r²SCAN+rVV10 gives ThPa3Sb5 (space group P63/mcm) a density of 10.31 g/cc, a decomposition energy (negative if stable) of 87 meV/atom, a crystal binding energy relative to isolated atoms of 5.22 eV atom⁻¹ and a DOS(EF) of 0.68 per eV per atom. r2SCAN predicts that FeRu (space group Pm-3m) has a density of 10.04 g/cc, a decomposition energy (negative if stable) of 55 meV/atom, a crystal binding energy relative to isolated atoms of 5.43 eV atom⁻¹ and a DOS(EF) of 0.72 per eV per atom. r2SCAN gives Zn2Mg2CsP3 (space group No. 47) a density of 3.63 g/cc, a decomposition energy (negative if stable) of -17 meV/atom and a crystal binding energy relative to isolated atoms of 2.79 eV atom⁻¹. r²SCAN+rVV10 gives MnAgTe2 (space group No. 227) a density of 7.19 g/cc, a crystal binding energy relative to isolated atoms of 3.21 eV atom⁻¹ and a DOS(EF) of 0.226 per eV per atom. r²SCAN+rVV10 predicts that K2CrF6 (space group I4/mmm) has a density of 3.12 g/cc, a decomposition energy (negative if stable) of 21 meV/atom and a crystal binding energy relative to isolated atoms of 4.26 eV atom⁻¹. r²SCAN+U+rVV10 predicts that Fe2TeO6 (space group P21) has a density of 5.80 g/cc and a decomposition energy (negative if stable) of 51 meV/atom. PBE gives IrY (space group No. 194) a density of 10.09 g/cc, a decomposition energy (negative if stable) of 75 meV/atom, a crystal binding energy relative to isolated atoms of 6.47 eV atom⁻¹ and a DOS(EF) of 1.20 per eV per atom. r²SCAN+U gives VCrO3 (space group No. 62) a density of 5.22 g/cc. PBE predicts that Rh2Pd2PtIn6 (space group P4/mmm) has a density of 10.41 g/cc, a decomposition energy (negative if stable) of 43 meV/atom, a crystal binding energy relative to isolated atoms of 3.89 eV atom⁻¹ and a DOS(EF) of 0.58 per eV per atom. r2SCAN gives Cm3Pd2Ga5Al4 (space group No. 12) a density of 8.79 g/cc, a decomposition energy (negative if stable) of 59 meV/atom, a crystal binding energy relative to isolated atoms of 4.07 eV atom⁻¹ and a DOS(EF) of 0.34 per eV per atom. r²SCAN+rVV10 gives B7Se2 (space group No. 5) a density of 3.93 g/cc and a crystal binding energy relative to isolated atoms of 5.61 eV atom⁻¹. r2SCAN predicts that AgLa2RbSe4 (space group No. 166) has a density of 5.42 g/cc, a decomposition energy (negative if stable) of 44 meV/atom and a crystal binding energy relative to isolated atoms of 4.47 eV atom⁻¹. r2SCAN predicts that MoVCsO6 (space group No. 74) has a density of 4.87 g/cc, a decomposition energy (negative if stable) of 60 meV/atom and a crystal binding energy relative to isolated atoms of 5.42 eV atom⁻¹. r2SCAN gives LiGaSi2O6 (space group C222) a density of 2.85 g/cc, a decomposition energy (negative if stable) of 25 meV/atom and a crystal binding energy relative to isolated atoms of 5.78 eV atom⁻¹. r²SCAN+U gives CoFe3Al2O8 (space group C2221) a density of 4.74 g/cc and a decomposition energy (negative if stable) of 17 meV/atom. r2SCAN gives La5S8I15 (space group Cm) a density of 3.75 g/cc and a crystal binding energy relative to isolated atoms of 3.47 eV atom⁻¹. r2SCAN gives AgSH (space group No. 198) a density of 3.69 g/cc, a decomposition energy (negative if stable) of 42 meV/atom and a crystal binding energy relative to isolated atoms of 2.82 eV atom⁻¹. r2SCAN gives CsCuF6 (space group R-3m) a density of 3.76 g/cc, a decomposition energy (negative if stable) of 25 meV/atom and a crystal binding energy relative to isolated atoms of 2.88 eV atom⁻¹. r2SCAN gives half-Heusler RhHfSb (space group No. 216) a density of 10.91 g/cc, a decomposition energy (negative if stable) of -299 meV/atom and a crystal binding energy relative to isolated atoms of 5.85 eV atom⁻¹. PBE gives ScNb2Ga2 (space group P4/nmm) a density of 6.69 g/cc, a decomposition energy (negative if stable) of 71 meV/atom, a crystal binding energy relative to isolated atoms of 5.03 eV atom⁻¹ and a DOS(EF) of 0.66 per eV per atom. r2SCAN predicts that VCo2Be (space group Fm-3m) has a density of 7.14 g/cc, a crystal binding energy relative to isolated atoms of 4.75 eV atom⁻¹ and a DOS(EF) of 0.30 per eV per atom. r2SCAN gives KSi2N3 (space group No. 36) a density of 3.40 g/cc and a crystal binding energy relative to isolated atoms of 5.21 eV atom⁻¹. r²SCAN+U gives V3Li4O7 (space group No. 1) a density of 4.05 g/cc. r²SCAN+rVV10 predicts that ordered Ba0.5Sr0.5S2 (space group No. 13) has a density of 3.60 g/cc, a decomposition energy (negative if stable) of 49 meV/atom and a crystal binding energy relative to isolated atoms of 4.41 eV atom⁻¹. r2SCAN predicts that Cs4P2O7 (space group C2/m) has a density of 4.44 g/cc, a decomposition energy (negative if stable) of 11 meV/atom and a crystal binding energy relative to isolated atoms of 4.66 eV atom⁻¹. r²SCAN+U gives V2KO4 (space group No. 59) a density of 3.58 g/cc and a decomposition energy (negative if stable) of 28 meV/atom. optB88-vdW predicts that ThNI (space group P4/nmm) has a density of 7.81 g/cc. r2SCAN gives Rb2TaSbO6 (space group C2/m) a density of 5.69 g/cc, a decomposition energy (negative if stable) of 1 meV/atom and a crystal binding energy relative to isolated atoms of 5.20 eV atom⁻¹. r2SCAN gives Ga3RhEu (space group No. 63) a density of 8.07 g/cc, a crystal binding energy relative to isolated atoms of 3.92 eV atom⁻¹ and a DOS(EF) of 0.75 per eV per atom. r2SCAN predicts that Mn3Ca2O8 (space group No. 166) has a density of 4.12 g/cc, a decomposition energy (negative if stable) of 38 meV/atom and a crystal binding energy relative to isolated atoms of 5.30 eV atom⁻¹. PBE predicts that GaNiHf (space group No. 189) has a density of 10.91 g/cc, a decomposition energy (negative if stable) of -88 meV/atom, a crystal binding energy relative to isolated atoms of 5.23 eV atom⁻¹ and a DOS(EF) of 0.29 per eV per atom. r2SCAN predicts that Mn3Y2S6 (space group No. 12) has a density of 3.82 g/cc and a crystal binding energy relative to isolated atoms of 4.89 eV atom⁻¹.